DFT results

At the HSE12s level, the neptunium sulfide NpS [#225] (biaxially strained by +2.4% in the (001) plane) (remark: doubtful: the cells may be in different spin or electronic states, so their differences needn't come from the stated change) shows a density of states within about 0.2 eV of the Fermi level of 1.066 states/eV per atom, a spin polarisation near the Fermi level of 69.63 %, a largest spin moment on one atom of 3.752 μB, an energy relative to the unstrained cell of -18.39 meV/atom and a mean in-plane stress, positive in tension of 3.008 GPa. Experimentally, unstrained NpS (Fm-3m) has an ordered moment of 0.9 μB (for Np, 4.2 K). According to PBEsol, intermetallic Ni3AgInBi [#187] has a density of states within about 0.2 eV of the Fermi level of 0.552 states/eV per atom. At the HSE06 level, Al3BN3Sb [#38] shows a density of states within about 0.2 eV of the Fermi level of 0.109 states/eV per atom. According to PBEsol, intermetallic Hf3TiNi6 [#38] has a density of states within about 0.2 eV of the Fermi level of 0.611 states/eV per atom.